The (11-20) facet of CoPt2Cu (space group R-3m, #166) (13.4 Å thin film) was studied in EAM (force field), where its surface energy σ equals 2.63 J m⁻².
The (110) facet of VMo2 (space group Cmcm, #63) (12.0 Å thin film) was studied in DFT (PBEsol), where its surface energy σ equals 3.60 J m⁻².